{"compound": "O on N's site in a stack of monoclinic HfO2(010) between TiN(001) electrodes with 7.5 more O per nm²", "system": "outermost electrode layer at interface 1, site coordinated by 5 Ti, 9.4×10¹³ cm⁻²", "method": "DFT (PBEsol)", "remark": "one site in one model", "Bader charge of the O atom [e]": -1.25}
{"compound": "O on N's site in a stack of amorphous HfO2 between TaN(001) electrodes", "system": "outermost electrode layer at interface 1, site coordinated by 1 Hf + 5 Ta, 8.0×10¹³ cm⁻²", "method": "HSE06 hybrid DFT", "remark": "one site in one model", "Bader charge of the O atom [e]": -1.45}
{"compound": "N site occupied by O in a stack of amorphous Al2O3 between two TiN(001) contacts with an extra 5.2 O per nm²", "system": "outermost electrode layer at interface 1, site coordinated by 5 Ti, 8.6×10¹³ cm⁻²", "method": "LAK", "remark": "one site in one model", "Bader charge of the O atom [e]": -1.40}
{"compound": "zinc-blende CdS", "space_group": "F-43m, No. 216", "system": "substitutional O impurity at the S site", "method": "r2SCAN meta-GGA", "Bader charge of the O atom (defect charge 0) [e]": -1.20}